First-principles data

Task: estimate the r2SCAN+rVV10 result for Me2AlCl adsorbed on the Ge(100)-(2×1) surface with each dimer atom capped by one Cl (adsorbed without dissociation, 0.78/nm²) (remark: at best metastable, as a reacted form is lower in r2SCAN+rVV10).
Answer: closest bonding distance of adsorbate Al to surface Cl 2.50 Å and largest change in Al-Cl bond length on adsorption 0.135 Å

Task: estimate the r2SCAN+rVV10 result for AlCl3 on the Si(100)-(2×1):Cl surface, one Cl on every dimer atom (adsorbed without dissociation, 0.85/nm²).
Answer: closest bonding distance of adsorbate Al to surface Cl 2.56 Å and largest change in Al-Cl bond length on adsorption 0.024 Å